Simulation summary

- homogeneous gas reaction OsO4 + N2H4 → OsO3(NH2NH)(OH) (addition route): CCSD(T)//ωB97X-D3(BJ) (remark: not checked against measurements; part of the path wasn't followed, so the barrier may be higher; its basis overbinds saddles with such heavy atoms, so the barrier is probably too low) Δ‡H at 298 K (singlet PES, referenced to separated reactants) 96.2 kJ/mol